| Crystal | Case | Functional | Remark | Onset of the O K-edge absorption (where the cross-section reaches 0.25 Mb, with 1 eV broadening, calibrated to ZnO's measured peak, mean over 16 sites) [eV] | Onset of the O K-edge absorption (where the cross-section reaches 0.25 Mb, with 1 eV broadening, calibrated to ZnO's measured peak, lowest of 16 sites) [eV] | Onset of the O K-edge absorption (where the cross-section reaches 0.25 Mb, with 1 eV broadening, calibrated to ZnO's measured peak, highest of 16 sites) [eV] | Scatter (1σ) of the onset of the O K-edge absorption (over 16 sites) [eV] | Centroid of the O K-edge absorption (over 528 to 548 eV, with 1 eV broadening, calibrated to ZnO's measured peak, mean over 16 sites) [eV] | Centroid of the O K-edge absorption (over 528 to 548 eV, with 1 eV broadening, calibrated to ZnO's measured peak, lowest of 16 sites) [eV] |
|---|---|---|---|---|---|---|---|---|---|
| low-density amorphous structure of InGaZnO$_4$ at 5.24 grams per cubic centimetre | O atom (of those within 4 Å) whose 1s level changes most at an O vacancy (charge +2) | LAK with a full core hole on r2SCAN geometries | such values missed their lab check; a learned potential made the glass; most sites include a lasting rearrangement of the glass | 531.53 | 530.52 | 532.32 | 0.58 | 538.37 | 538.04 |